First-principles data

formula  space group  method  E_f [eV/atom]  experimental value
CaF2  Pnma, orthorhombic  r2SCAN  -4.21  CaF2 (Fm-3m): formation enthalpy -290.2 kcal/mol, or -4.195 eV/atom (298 K)
CrTiTaO6  Cmm2  r2SCAN+U  -3.00  -